First-principles data

Ni2CoAl3 (P4/mmm) | DFT-LDA (remark: doubtful: it includes the strain energy of another functional's geometry) | formation energy per atom -0.68 eV per atom